Calculated properties

RPBE+D3 gives barium hexaboride [#221] (remark: without LO-TO splitting) a highest optical phonon frequency at Γ of 1111 cm^-1.
PBE gives GdCo2GeSi [#107] a ρ of 8.065 g/cc, a mean nearest-neighbor separation of 2.442 Å, a lattice constant a of 3.933 Å, a c-axis lattice parameter of 10.01 Å and a ⟨dNN⟩ (Gd site, 22-fold coordination) of 3.325 Å.